{"compound": "zinc-blende CoN", "system": "uniaxial [111] strain of -1.2%", "method": "LDA", "density of states within about 0.2 eV of the Fermi energy [states/eV per atom]": 0.690, "mean magnitude of the group velocity on the Fermi surface [10⁵ m/s]": 5.112, "strain energy per atom [meV per atom]": 0.820, "uniaxial stress σ (positive in tension) [GPa]": -2.320}
{"compound": "zinc-blende Sn0.5Ge0.5", "method": "PBEsol", "remark": "doubtful", "density of states within about 0.2 eV of the Fermi energy [states/eV per atom]": 0.046}
{"compound": "PdAuSn8", "space_group": "No. 21", "system": "shear strain of +3.38% between the [001] and [100] directions", "method": "LDA", "remark": "doubtful", "density of states within about 0.2 eV of the Fermi energy [states/eV per atom]": 0.445}
{"compound": "ZrAgZnC2", "space_group": "No. 119", "system": "(001) in-plane biaxial strain of -2.4%", "method": "r2SCAN", "density of states within about 0.2 eV of the Fermi energy [states/eV per atom]": 0.413, "strain energy per atom [meV per atom]": 14.13, "mean biaxial stress (tension positive) [GPa]": -5.182}
{"compound": "fluorite-type PtGa2", "space_group": "Fm-3m", "system": "-0.8% biaxial strain in the (001) plane", "method": "LDA", "density of states within about 0.2 eV of the Fermi energy [states/eV per atom]": 0.375, "mean magnitude of the group velocity on the Fermi surface [10⁵ m/s]": 10.63, "strain energy per atom [meV per atom]": 0.543, "mean biaxial stress (tension positive) [GPa]": -0.552}
{"compound": "RuCoSi2", "space_group": "No. 4", "system": "shear strain of +2.4% between the [010] and [100] directions", "method": "PBE", "density of states within about 0.2 eV of the Fermi energy [states/eV per atom]": 0.329, "degree of spin polarisation around E_F [%]": -19.73, "largest on-site spin moment [Bohr magnetons]": 0.831}
{"compound": "Hf2AgCd", "space_group": "P4mm", "method": "SCAN", "density of states within about 0.2 eV of the Fermi energy [states/eV per atom]": 0.333, "mean magnitude of the group velocity on the Fermi surface [10⁵ m/s]": 5.785}
{"compound": "Pt2Ni2GeSi3", "space_group": "No. 6", "system": "(100) in-plane biaxial strain of +1%", "method": "PBE", "density of states within about 0.2 eV of the Fermi energy [states/eV per atom]": 0.277, "strain energy per atom [meV per atom]": 2.133, "mean biaxial stress (tension positive) [GPa]": 2.313}
{"compound": "VRh3", "space_group": "No. 221", "system": "+2.4% uniaxial deformation along [001], cell otherwise fixed", "method": "PBEsol", "density of states within about 0.2 eV of the Fermi energy [states/eV per atom]": 0.634, "mean magnitude of the group velocity on the Fermi surface [10⁵ m/s]": 4.606, "strain energy per atom [meV per atom]": 10.15, "uniaxial stress σ (positive in tension) [GPa]": 10.22}
{"compound": "Li2AgF4", "space_group": "No. 65", "method": "PBEsol", "remark": "doubtful: the average over energy may be far from the value at the Fermi level itself, and can even change the other way", "density of states within about 0.2 eV of the Fermi energy [states/eV per atom]": 0.679}
{"compound": "Ru3Co2Ga5", "space_group": "No. 166", "system": "(0001) in-plane biaxial strain of +1.5%", "method": "LDA", "remark": "doubtful", "density of states within about 0.2 eV of the Fermi energy [states/eV per atom]": 0.621}
{"compound": "CeZr", "space_group": "No. 166", "method": "RPBE", "density of states within about 0.2 eV of the Fermi energy [states/eV per atom]": 2.284, "mean magnitude of the group velocity on the Fermi surface [10⁵ m/s]": 2.776}
{"compound": "Be", "space_group": "P63/mmc", "system": "-1.6% biaxial strain in the (0001) plane", "method": "optB86b-vdW", "density of states within about 0.2 eV of the Fermi energy [states/eV per atom]": 0.066, "strain energy per atom [meV per atom]": 4.472, "mean biaxial stress (tension positive) [GPa]": -5.667}
{"compound": "WNi", "space_group": "No. 123", "system": "(001) in-plane biaxial strain of -3.6%", "method": "r2SCAN", "remark": "doubtful: the average over energy may be far from the value at the Fermi level itself, and can even change the other way", "density of states within about 0.2 eV of the Fermi energy [states/eV per atom]": 1.010}
{"compound": "W7Co", "space_group": "Im-3m", "method": "r2SCAN", "density of states within about 0.2 eV of the Fermi energy [states/eV per atom]": 0.515, "degree of spin polarisation around E_F [%]": 22.37, "largest on-site spin moment [Bohr magnetons]": 1.855}
{"compound": "Pd2RuNiGe2", "space_group": "P-6m2", "system": "at 5 GPa", "method": "PBE", "density of states within about 0.2 eV of the Fermi energy [states/eV per atom]": 0.534}
{"compound": "VMoS4", "system": "2D sheet, in the NbMoS4 lattice", "method": "optB86b-vdW", "density of states within about 0.2 eV of the Fermi energy [states/eV per atom]": 0.492}
{"compound": "ordered NiGe0.25Si0.75", "space_group": "No. 146", "method": "r2SCAN", "density of states within about 0.2 eV of the Fermi energy [states/eV per atom]": 0.314}
{"compound": "IrCuAl2", "space_group": "No. 123", "system": "-3% (100) biaxial strain, out-of-plane dimension fixed", "method": "LDA", "density of states within about 0.2 eV of the Fermi energy [states/eV per atom]": 0.276}
{"compound": "InNbS4", "space_group": "R-3m", "method": "LAK", "density of states within about 0.2 eV of the Fermi energy [states/eV per atom]": 0.431}
{"compound": "PbSnBi2", "space_group": "No. 160", "method": "r2SCAN+D3(BJ)", "density of states within about 0.2 eV of the Fermi energy [states/eV per atom]": 0.259, "mean magnitude of the group velocity on the Fermi surface [10⁵ m/s]": 3.513}
{"compound": "Au6SnSb", "space_group": "No. 25", "method": "r2SCAN", "density of states within about 0.2 eV of the Fermi energy [states/eV per atom]": 0.304}
{"compound": "Heusler Co2MnGa", "space_group": "Fm-3m", "method": "r2SCAN", "density of states within about 0.2 eV of the Fermi energy [states/eV per atom]": 0.584, "mean magnitude of the group velocity on the Fermi surface [10⁵ m/s]": 2.435, "degree of spin polarisation around E_F [%]": 27.32, "largest on-site spin moment [Bohr magnetons]": 2.864, "expt.": "ordered moment 3 μB (L21, for Mn)"}
{"compound": "ordered Ge0.25Si0.75C", "space_group": "No. 25", "system": "at a pressure of 1 GPa", "method": "r2SCAN", "density of states within about 0.2 eV of the Fermi energy [states/eV per atom]": 0.169}
{"compound": "Cu2NF", "space_group": "P-4m2", "system": "+3% biaxial strain in the (001) plane", "method": "PBE", "density of states within about 0.2 eV of the Fermi energy [states/eV per atom]": 0.363, "mean magnitude of the group velocity on the Fermi surface [10⁵ m/s]": 3.324, "mean biaxial stress (tension positive) [GPa]": 4.021}
{"compound": "W7Mo", "space_group": "P-4m2", "system": "-1.5% uniaxial strain along [110]", "method": "r2SCAN", "density of states within about 0.2 eV of the Fermi energy [states/eV per atom]": 0.304, "strain energy per atom [meV per atom]": 3.671, "uniaxial stress σ (positive in tension) [GPa]": -4.821}
{"compound": "RhCuAl4", "space_group": "P4/mmm", "system": "at 3 GPa", "method": "PBE", "density of states within about 0.2 eV of the Fermi energy [states/eV per atom]": 0.458}
{"compound": "FeCoB2", "space_group": "Pmn21", "system": "+3% uniaxial strain along [010]", "method": "PBEsol", "density of states within about 0.2 eV of the Fermi energy [states/eV per atom]": 0.594, "degree of spin polarisation around E_F [%]": -64.39, "largest on-site spin moment [Bohr magnetons]": 1.207, "strain energy per atom [meV per atom]": 4.576, "uniaxial stress σ (positive in tension) [GPa]": 6.591}
{"compound": "NaPd3", "space_group": "No. 139", "method": "LDA", "density of states within about 0.2 eV of the Fermi energy [states/eV per atom]": 1.155, "mean magnitude of the group velocity on the Fermi surface [10⁵ m/s]": 2.142}
{"compound": "AgIn2Sn", "space_group": "No. 65", "method": "revTPSS", "density of states within about 0.2 eV of the Fermi energy [states/eV per atom]": 0.457}
{"compound": "TiCu2Al", "space_group": "No. 99", "method": "LDA", "density of states within about 0.2 eV of the Fermi energy [states/eV per atom]": 0.660, "mean magnitude of the group velocity on the Fermi surface [10⁵ m/s]": 3.568}
{"compound": "CdGeN2", "space_group": "No. 160", "system": "(0001) in-plane biaxial strain of -1%", "method": "PBE", "density of states within about 0.2 eV of the Fermi energy [states/eV per atom]": 0.125, "strain energy per atom [meV per atom]": 1.754, "mean biaxial stress (tension positive) [GPa]": -2.046}